Computed values

r2SCAN+U with spin-orbit coupling run on Mn2IF3 [C2] finished: canting angle = 0.78 °, weak moment per magnetic atom = 0.070 μB
r2SCAN run on orthorhombic BaMnSc2S5 [Cmcm] finished: largest atomic moment = 3.90 μB, magnetisation = 0.00 T, lead of parallel spins over the best other order = -82 meV per magnetic atom
r2SCAN run on trigonal Ti9SnSi2C6 [P-3m1] finished: density = 5.02 g/cm³, cohesive energy = 6.48 eV/atom, states at Fermi level = 0.373 per eV per atom
r2SCAN run on hexagonal YCo4Cu [P-6m2] finished: computed band gap = 0.0 eV
r2SCAN+rVV10 run on triclinic nitrogen dioxide(1-11) slab [P-1] finished: surface energy = 0.2 J/m²
r2SCAN+rVV10 run on rhombohedral K3SbTe3Se [R3m] finished: volume = 36 Å³ per atom
r2SCAN run on rhombohedral Fe8Sn [R-3] finished: computed band gap = 0.0 eV
r2SCAN+D4 run on monoclinic W26S53 [Cm] finished: bulk modulus = 48 GPa
r2SCAN run on Sn2GeSi [C2/c] finished: energy of formation = 0.0 eV per atom
derived from DFT (r2SCAN) run on orthorhombic InAl(OH)2F4 [Imma] finished: band gap of the r2SCAN run from which G0W0 starts = 4.53 eV
r2SCAN run on Cr2Ga3Si [Cmmm] finished: volume = 16 Å³ per atom
r2SCAN run on monoclinic Pd2HfO5 [P2/m] finished: density = 8.26 g/cm³, energy above competing phases = 60 meV/atom, cohesive energy = 5.28 eV/atom, states at Fermi level = 0.11 per eV per atom
r2SCAN run on LiTi9Co2C9 [P4/mmm] finished: energy of formation = -0.8 eV per atom
r2SCAN+U+rVV10 run on orthorhombic CrSn2O6 [Pmn2_1] finished: density = 6.39 g/cm³, energy above competing phases = 36 meV/atom, states at Fermi level = 0.04 per eV per atom
r2SCAN run on monoclinic VWSi2 [P2_1] finished: computed band gap = 0.0 eV
the RPA on a reaction (on r2SCAN's orbitals, with some energies from r2SCAN+rVV10) run on monoclinic tantalum dioxide [P2_1/c], reaction: anode_Li (remark: from its rivals) finished: mean voltage with Li down to 0.05 V by the RPA = 0.96 V
r2SCAN run on monoclinic ZrTi3CrMn3Fe4(10-1) slab [Pm] finished: surface energy = 2.5 J/m²
r2SCAN+U run on ZnFeO2 [Cm] finished: shear modulus = 24 GPa, Young's modulus = 67 GPa
PBEsol run on monoclinic LiCa6Ni5N6 [P2/m] finished: net moment = 0.0 μB per atom
r2SCAN+rVV10 run on monoclinic MgSiO2(CO3) [Pc] finished: energy of formation = -2.5 eV per atom
PET-MAD, harmonic, on a structure that the potential relaxed and DFT didn't run on tetragonal Pb2S [P4/nmm] finished: lowest optical phonon at Γ (negative if imaginary) by a learned potential = -1 cm⁻¹, highest phonon at Γ without the LO shift by a learned potential = 236 cm⁻¹, lowest phonon among the waves that double the cell (negative if imaginary) by a learned potential = -23 cm⁻¹, most imaginary phonon (negative, or 0 if there is none) by a learned potential = -23 cm⁻¹, top of the phonon spectrum by a learned potential = 236 cm⁻¹
r2SCAN run on orthorhombic NbNiSi(130) slab [Cmcm] finished: work function = 4.5 eV
r2SCAN run on tetragonal Au2GeP2 [I4_1md] finished: shear modulus = 19 GPa, Young's modulus = 53 GPa
r2SCAN run on Mg3Zn2O5 [Cmcm] finished: density = 4.24 g/cm³, energy above competing phases = 62 meV/atom, cohesive energy = 4.60 eV/atom